Computed values

La₂YHf (Pmmm) was studied in AM05, where its heat of formation equals 0.18 eV/atom.

Within DFT-r2SCAN, Mg₃WP₃ (Cmcm) is found to have a heat of formation of -0.19 eV/atom.

Cu₅SnSb (P4/mmm) was studied in DFT-PBEsol, where its heat of formation equals 0.10 eV/atom.

Within RPA@r2SCAN, TiV₂Mo (Fm3̄m) is found to have a heat of formation of -0.01 eV/atom.

Cr₂Ru (Fd3̄m) was studied in revTPSS (remark: doubtful: it includes the strain energy of another functional's geometry), where its heat of formation equals 0.05 eV/atom.

Within DFT-HSE06, HfZr5As8 (I-4) is found to have a heat of formation of -1.07 eV/atom.

CuAuZnGeTe₄ (I4̄) was studied in DFT-r2SCAN, where its heat of formation equals -0.19 eV/atom.

CrMo2Ir6Zn3 (Cmmm) was studied in optB86b-vdW (remark: doubtful: it includes the strain energy of another functional's geometry), where its heat of formation equals -0.27 eV/atom.

Within DFT-PBEsol, CaC₂N₂S₂ (C2/c) is found to have a heat of formation of -0.42 eV/atom.

Ca₂PtAu₃ (R3̄m) was studied in PET-OMat-S (machine-learned potential), where its heat of formation equals -0.71 eV/atom.

Nb₃Ru₄Cu (I4/mmm) was studied in DFT-HSE06, where its heat of formation equals -0.41 eV/atom.

Within DFT-HSE06, NaCaP (P4/nmm) is found to have a heat of formation of -0.77 eV/atom.

In3PAsN (Imm2) was studied in optB88-vdW, where its heat of formation equals -0.07 eV/atom.

Within DFT (LDA), Bi₂AsS₂ (C2/m) is found to have a heat of formation of -0.25 eV/atom.

Within r2SCAN+D3(BJ)-ATM+SOC, LuBS₃ (C2/m) is found to have a heat of formation of -1.33 eV/atom.

CaBeSbH (P3m1) was studied in DFT-r2SCAN, where its heat of formation equals -0.67 eV/atom.

Within WC, Hf₂VCN₂ (Imm2) (remark: not the ground state; doubtful: it includes the strain energy of another functional's geometry) is found to have a heat of formation of -1.33 eV/atom.

Within DFT-r2SCAN, YFeB2O6 (R-3) (remark: not the ground state) is found to have a heat of formation of -2.73 eV/atom.

Au₂AgCuIn₂ (C2) was studied in DFT-PBEsol, where its heat of formation equals -0.09 eV/atom.

Within DFT-HSE06, Lu₂SiSe (P4/mmm) (remark: doubtful: it includes the strain energy of another functional's geometry) is found to have a heat of formation of -1.36 eV/atom.

Within rMS-RPBEl, PdAg₃ (Pm3̄m) is found to have a heat of formation of -0.04 eV/atom.

Within PET-OMAD-S (machine-learned potential), Sn₃Ge₃Se₄Te₂ (Cm) is found to have a heat of formation of -0.28 eV/atom.

Within DFT-r2SCAN, CdZn₂PBr₃ (Pm) is found to have a heat of formation of -0.85 eV/atom.

Zn₄Pt₂InAl (P6̄m2) was studied in DFT-PBEsol, where its heat of formation equals -0.36 eV/atom.

Within r2SCAN+D4, Bi4SSe3Te2 (R3m) (remark: doubtful: it includes the strain energy of another functional's geometry) is found to have a heat of formation of -0.37 eV/atom.

Au₂CuAl (P4/mmm) was studied in WC (remark: doubtful: it includes the strain energy of another functional's geometry), where its heat of formation equals -0.28 eV/atom.

Within DFT-PBEsol, BaNiSn₂ (R3̄m) is found to have a heat of formation of -0.51 eV/atom.

Within DFT-PBEsol, MgYIr2In2 (P-3m1) is found to have a heat of formation of -0.38 eV/atom.

Au₅In (P4/mmm) was studied in OFR2, where its heat of formation equals -0.07 eV/atom.

Within DFT-HSE06, Ba2InO3Br (P4/nmm) (remark: doubtful: it includes the strain energy of another functional's geometry) is found to have a heat of formation of -2.31 eV/atom.

Within r2SCAN+D3(BJ), LiZnH3 (R-3c) is found to have a heat of formation of -0.12 eV/atom.

GaB₃N₂Sb₂ (Imm2) was studied in r2SCAN+D3(BJ), where its heat of formation equals 0.43 eV/atom.